We ran r2SCAN+U+rVV10 on RbPbVCl6 (P312) and found that its V-projected spin moment magnitude from a calculation with spin-orbit coupling is 1.76 μB and its net spin moment μ$_{S}$ from a spin-orbit calculation is 2.00 μB per formula unit.
We ran r2SCAN meta-GGA on CdGaAsS (R3m, #160) and found that its heat of formation is -0.62 eV atom⁻¹.
When Ti4Zn2In5 (P2/m) is calculated with r2SCAN meta-GGA, the unscreened Drude plasma frequency ħω_p is 1.90 eV, the minimum Drude plasma frequency over polarization directions is 1.42 eV, the lowest volume plasmon energy E$_{p}$ is 13.97 eV, the absorptance averaged over the solar spectrum in the opaque limit is 47 %, the fraction of daylight transmitted by a 10-nm-thick film is 26 % and the hyperbolic window width is 0.00 eV.
We ran r2SCAN meta-GGA on CrNiRuGa (F-43m, #216) and found that its CIELAB lightness L* is 80, its a* is -6, its CIE 1976 b* coordinate is 3 and its metric chroma C*$_{ab}$ is 7.
We ran HSE06 hybrid DFT on ScInSnI$_{6}$ (P312, #149) and found that its calculated smallest direct band-gap energy E$_{g}$,dir is 2.53 eV, its calculated energy gap including spin-orbit interaction is 2.25 eV and its calculated direct gap E$_{g}$,dir with spin-orbit coupling included is 2.37 eV.
We ran r2SCAN meta-GGA on CoRh$_{5}$Al$_{6}$ (Immm, #71) and found that its partial DOS of Co 3d states at E$_{F}$ per eV and Co atom is 0.40, its partial DOS of Rh 4d states at E$_{F}$ per eV and Rh atom is 0.33 and its partial DOS of Al 3p states at E$_{F}$ per eV and Al atom is 0.14.
When ordered Hf$_{0.75}$Ti$_{0.25}$N (R-3m, #166) is calculated with r2SCAN meta-GGA, the bare plasma frequency ω$_{pl}$ is 7.00 eV, the r.m.s. Fermi speed is 8.03 ×10⁵ m/s, the product of electrical resistivity ρ and carrier mean free path λ is 8.46 ×10⁻¹⁶ Ω m², the minimum plasma frequency is 6.59 eV, the maximum plasma frequency is 7.19 eV and the ρλ product along the best axis is 7.94 ×10⁻¹⁶ Ω m².
We ran r2SCAN meta-GGA on V$_{5}$Mo$_{4}$Cr (P4/mmm, #123) and found that its 11 component of the elastic stiffness tensor in Voigt notation is 364 GPa, its 12 component of the elastic stiffness tensor in Voigt notation is 120 GPa, its 13 component of the elastic stiffness tensor in Voigt notation is 124 GPa, its 33 component of the elastic stiffness tensor in Voigt notation is 351 GPa, its 44 component of the elastic stiffness tensor in Voigt notation is 41.5 GPa and its 66 component of the elastic stiffness tensor in Voigt notation is 44.8 GPa.